Calculated properties

Within r²SCAN with HSE06 band edges, Pt_i in monoclinic ZrO2 (No. 14) (Δμ_i = 0 for all elements, relative to the elemental phases) (remark: a lower state may be missing; not checked against measurements) is found to have a formation energy with Fermi level in mid gap of 3.54 eV and a most stable charge with Fermi level in mid gap of 2 e.
Within HSE06, interstitial Fe in B-Ta2O5 (C2/c) (with the pure elements as reservoirs) (remark: a lower state may be missing; a hybrid suits this metal reservoir poorly; not checked against measurements) is found to have a formation energy with Fermi level in mid gap of -2.09 eV, a most stable charge with Fermi level in mid gap of 3 e, a formation energy with Fermi level at valence band top (charge +3) of -9.23 eV, a formation energy with Fermi level at valence band top (charge +2) of -6.64 eV, a formation energy with Fermi level at valence band top (charge +1) of -2.43 eV and a formation energy with Fermi level at valence band top (charge 0) of 2.06 eV.
Within r²SCAN with HSE06 band edges, Cu_Ti in tausonite (SrTiO3) (Δμ_i = 0 for all elements, relative to the elemental phases) (remark: not checked against measurements) is found to have a formation energy with Fermi level in mid gap of 9.02 eV and a most stable charge with Fermi level in mid gap of -1 e.
Within r²SCAN with HSE06 band edges, Na_i in Al7BN8 (No. 8) (ordered compound, μ_i set to the pure elements) (remark: a lower state may be missing; not checked against measurements) is found to have a formation energy with Fermi level in mid gap of 2.85 eV and a most stable charge with Fermi level in mid gap of 1 e.
Ta_Ti in anatase TiO2 (No. 141) (Δμ_i = 0 for all elements, relative to the elemental phases) was studied in rev-vdW-DF2 with HSE06 band edges (remark: not checked against measurements), where its formation energy with Fermi level in mid gap equals -0.79 eV and its most stable charge with Fermi level in mid gap equals 1 e.
Sb_Se in gamma-InSe (3a site, 3-fold coordinated by In, average neighbour distance 2.65 Å, with elemental reservoirs) was studied in HSE06 (remark: not checked against measurements), where its formation energy with Fermi level in mid gap equals 1.86 eV, its most stable charge with Fermi level in mid gap equals -1 e, its formation energy with Fermi level at valence band top (charge 0) equals 2.17 eV and its formation energy with Fermi level at valence band top (charge -1) equals 2.44 eV.
Be_Si in GeSi3 (No. 115) (ordered alloy, Wyckoff position 2g with 2 Si and 2 Ge neighbors at an average distance of 2.38 Å, chemical potentials of the pure elements) was studied in HSE06 (remark: not checked against measurements), where its formation energy with Fermi level in mid gap equals 1.70 eV, its most stable charge with Fermi level in mid gap equals -2 e, its formation energy with Fermi level at valence band top (charge 0) equals 2.06 eV, its formation energy with Fermi level at valence band top (charge -1) equals 2.21 eV and its formation energy with Fermi level at valence band top (charge -2) equals 2.62 eV.
Within HSE06, La_Zr in HfZrO4 (No. 4) (ordered compound, μ_i set to the pure elements) (remark: a hybrid suits this metal reservoir poorly; not checked against measurements) is found to have a formation energy with Fermi level in mid gap of 1.69 eV, a most stable charge with Fermi level in mid gap of -1 e, a formation energy with Fermi level at valence band top (charge +1) of 3.29 eV, a formation energy with Fermi level at valence band top (charge 0) of 3.83 eV and a formation energy with Fermi level at valence band top (charge -1) of 4.57 eV.
Within r²SCAN with HSE06 band edges, Mn_i in diamond cubic Si (No. 227) (Δμ_i = 0 for all elements, relative to the elemental phases) (remark: a lower state may be missing) is found to have a formation energy with Fermi level in mid gap of 1.37 eV and a most stable charge with Fermi level in mid gap of 1 e.
Within rev-vdW-DF2 with HSE06 band edges, In_C in 4H-SiC (Wyckoff site 2b, CN = 4 (Si), d_avg = 1.88 Å, elemental reservoirs) (remark: not converged with the cell's size; not checked against measurements) is found to have a formation energy with Fermi level in mid gap of 9.49 eV and a most stable charge with Fermi level in mid gap of 1 e.
Within rev-vdW-DF2 with HSE06 band edges, B on Ge's site in alpha-quartz GeO2 (P3121) (with the pure elements as reservoirs) (remark: not checked against measurements) is found to have a formation energy with Fermi level in mid gap of -0.05 eV and a most stable charge with Fermi level in mid gap of -1 e.
Within rev-vdW-DF2 with HSE06 band edges, C_Ba in rhombohedral BaTiO3 (Δμ_i = 0 for all elements, relative to the elemental phases) (remark: not checked against measurements) is found to have a formation energy with Fermi level in mid gap of 6.40 eV and a most stable charge with Fermi level in mid gap of 2 e.
Within HSE06, Mg_i in ceria (CeO2) (Δμ_i = 0 for all elements, relative to the elemental phases) (remark: a lower state may be missing; not checked against measurements) is found to have a formation energy with Fermi level in mid gap of -1.82 eV, a most stable charge with Fermi level in mid gap of 2 e and a formation energy with Fermi level at valence band top (charge +2) of -5.45 eV.
Vanadium substituting for Si in β-Si3N4 (Δμ_i = 0 for all elements, relative to the elemental phases) was studied in HSE06 (remark: a hybrid suits this metal reservoir poorly; not checked against measurements), where its formation energy with Fermi level in mid gap equals 1.03 eV, its most stable charge with Fermi level in mid gap equals -1 e, its formation energy with Fermi level at valence band top (charge +1) equals 0.08 eV, its formation energy with Fermi level at valence band top (charge 0) equals 1.22 eV, its formation energy with Fermi level at valence band top (charge -1) equals 3.92 eV and its formation energy with Fermi level at valence band top (charge -2) equals 9.00 eV.
Within rev-vdW-DF2 with HSE06 band edges, Mn on Al's site in α-Al2O3 (R-3c) (with the pure elements as reservoirs) (remark: not checked against measurements) is found to have a formation energy with Fermi level in mid gap of 4.17 eV and a most stable charge with Fermi level in mid gap of 0.00 e.
Cu_i in zinc-blende AlSb (Δμ_i = 0 for all elements, relative to the elemental phases) was studied in HSE06 (remark: a lower state may be missing; not checked against measurements), where its formation energy with Fermi level in mid gap equals 1.24 eV, its most stable charge with Fermi level in mid gap equals 1 e and its formation energy with Fermi level at valence band top (charge +1) equals 0.36 eV.